aqueous cleavage of the Si-N bond of the silicon-rich nitride cluster model Si(SiH3)(NH2)2-NHSiH3 by HF, plus 3 explicit H2O, etchant conc. 1 M, proceeding associatively by ωB97M-V/SMD//B3LYP-D4 (remark: this method missed its lab check) -> G(TS1) − G(separated reactants) for Si–F formation at 25 °C 3.8 kJ mol⁻¹
aqueous cleavage of the Si-O bond of Si(OSi(OH)3)2F-OSi(OH)3 (a cluster model of SiO2) by OH⁻, plus 3 explicit H2O, etchant conc. 1 M, proceeding associatively by LC-ωPBE-D3(BJ)/SMD//B3LYP-D4 (remark: this method missed its lab check; no saddle was found, so a constrained structure stands in for it) -> G(TS1) − G(separated reactants) for Si–O formation at 25 °C 9.6 kJ mol⁻¹